RbTlCl2 in P4/mmm by r²SCAN+rVV10 → mean Rb Bader volume 24.7 Å3, mean Tl Bader volume 28.7 Å3, mean Cl Bader volume 29.7 Å3
MgPd₂Pt₄ in C2/m, monoclinic by r2SCAN → mean Mg Bader volume 5.1 Å3, mean Pd Bader volume 16.3 Å3, mean Pt Bader volume 17.2 Å3
Tl₂PbCeS₄ in P2/m, monoclinic by r²SCAN+rVV10 → mean Tl Bader volume 30.3 Å3, mean Pb Bader volume 24.1 Å3, mean Ce Bader volume 18.9 Å3, mean S Bader volume 28.8 Å3
Sr₁₁AlSb₉ in Iba2, orthorhombic by r²SCAN+rVV10 → mean Sr Bader volume 21.5 Å3, mean Al Bader volume 14.0 Å3, mean Sb Bader volume 51.1 Å3